Simulation summary

orthorhombic Co-Ir compound Co5Ir (Cmmm) by r²SCAN -> states at the Fermi level 0.77 per eV per atom
Cs2PaS3 (Cmcm) by r²SCAN+rVV10 -> mean electron mass 28.00 electron masses
rhombohedral bismuth scandate (R3m) by r²SCAN shifted to the HSE06 gap -> onset of direct absorption at 1 per μm 4.65 eV, calculated onset above band gap 0.35 eV, onset of direct absorption at 10 per μm 4.82 eV, direct absorption at 589 nm 0.00 per μm, efficiency of an ideal solar cell 0.5 μm thick by direct absorption 0.0 %
Ca2Mg15In2 (R-3m) by r²SCAN -> states at the Fermi level 0.34 per eV per atom
tetragonal barium uranium titanium oxide Ba4UTi3O12 (I4/mmm) by r²SCAN+U -> electron density of states mass 3.0 m_e, effective density of conduction states at 300 K 1.3e+20 per cm³, distance to the next conduction band of its spin 0.00 eV, hole mass 1.6 m_e, hole density of states mass 2.8 m_e, effective density of valence states at 300 K 1.2e+20 per cm³
monoclinic C4H6F4O2 (P21/c) by r²SCAN+rVV10 -> nearest neighbours (H–O) 0.99 Å, nearest neighbours (C–H) 1.09 Å, nearest neighbours (C–F) 1.36 Å
hexagonal AuTi4N2S (P-6m2) by r²SCAN -> states at the Fermi level per eV per atom of its element (Au 5d) 0.23, states at the Fermi level per eV per atom of its element (Ti 3d) 1.16, states at the Fermi level per eV per atom of its element (N 2p) 0.096, states at the Fermi level per eV per atom of its element (S 3p) 0.084
orthorhombic La-Ni-Cu compound LaNi3Cu (Imma) by r²SCAN -> states at the Fermi level 0.58 per eV per atom
RbLuMnSe3 (Cmcm) by r²SCAN+rVV10 -> distance to the next valence band of its spin 0.00 eV
orthorhombic Er-Ni-Al compound ErNiAl4 (Cmcm) by r²SCAN (remark: metallic, and in good metals electrons carry most of the heat) -> electronic thermal conductivity by Wiedemann Franz at 300 K 42 W/(m K), bulk over shear modulus 1.55, longitudinal sound speed 5.91 km/s, transverse sound speed 3.48 km/s, mean sound speed 3.86 km/s, Debye temperature 448 K, minimum lattice thermal conductivity 1.1 W/(m K)
h-ferroferric oxide (Cmcm) by r²SCAN+U -> electron density of states mass 11 m_e, effective density of conduction states at 300 K 9.5e+20 per cm³, distance to the next conduction band of its spin 0.00 eV, hole mass 9.2 m_e, hole density of states mass 12 m_e, effective density of valence states at 300 K 1e+21 per cm³
hexagonal Nb-V-Ir compound Nb2V3Ir (P63/mmc) by r²SCAN -> colour CIELAB (L*) 83, colour CIELAB (a*) -2, colour CIELAB (b*) 3, colour CIELAB (C*) 4
orthorhombic Y-Ag-In compound Y2AgIn2 (Amm2) by r²SCAN -> shear modulus 33.9 GPa, Young's modulus 86.9 GPa, Poisson ratio 0.28, density 6.93 g/cm³, hydrostatic bulk modulus 64.9 GPa, universal anisotropy index 0.39
Ho(C2O4)F·4H2O (C2/c) by r²SCAN+rVV10 -> mean Bader basin volume (Ho) 12.5 Å³, mean Bader basin volume (H) 2.0 Å³, mean Bader basin volume (C) 5.0 Å³, mean Bader basin volume (O) 17.0 Å³, mean Bader basin volume (F) 14.2 Å³
triclinic C24H16N8O12 (P-1) by r²SCAN+rVV10 shifted to the HSE06 gap -> onset of direct absorption at 1 per μm 3.17 eV, calculated onset above band gap 0.13 eV, onset of direct absorption at 10 per μm 4.16 eV, direct absorption at 589 nm 0.00 per μm, efficiency of an ideal solar cell 0.5 μm thick by direct absorption 1.8 %
orthorhombic Ca3TeSe2 (Immm) by r²SCAN+rVV10 -> calculated least direct gap 2.54 eV, calculated band gap with spin-orbit coupling 1.89 eV
monoclinic thallium manganese oxide Tl2Mn3O8 (C2/m) by r²SCAN+U -> states at Fermi level with spin-orbit coupling 0.09 per eV per atom
monoclinic silver lead gold bromide Ag2PbAuBr8 (P2/m) by r²SCAN+rVV10 -> mean Bader charge (Ag) 0.61 e, mean Bader charge (Pb) 1.19 e, mean Bader charge (Au) 0.56 e, mean Bader charge (Br) -0.37 e
trigonal strontium manganese chloride SrMn2Cl6 (P-31m) by r²SCAN+U+rVV10 -> net moment 0.00 μB per atom
orthorhombic Ca-Cu-Au compound Ca2CuAu (Amm2) by r²SCAN -> shear modulus 21.2 GPa, Young's modulus 55.2 GPa, Poisson ratio 0.30, density 5.78 g/cm³, hydrostatic bulk modulus 46.4 GPa, universal anisotropy index 0.24
YSbO3 (R3m) by r²SCAN -> hole mass (in the ab plane) 2.1 m_e, hole mass (along c) 10 m_e
cubic Sr-Pd-In compound Sr3Pd4In4 (I-43m) by r²SCAN -> states at the Fermi level per eV per atom of its element (Sr 4d) 0.22, states at the Fermi level per eV per atom of its element (Pd 4d) 0.13, states at the Fermi level per eV per atom of its element (In 5s) 0.046, states at the Fermi level per eV per atom of its element (In 5p) 0.31
tetragonal yttrium platinum gallium germanide YPt2GaGe (P4/nmm) by r²SCAN -> mean Bader charge (Y) 1.84 e, mean Bader charge (Pt) -1.29 e, mean Bader charge (Ga) 0.42 e, mean Bader charge (Ge) 0.33 e
orthorhombic Sn2SeS3 (Pmn21) by r²SCAN+rVV10 -> hole density of states mass 2.0 m_e, effective density of valence states at 300 K 7e+19 per cm³, distance to the next valence band 0.03 eV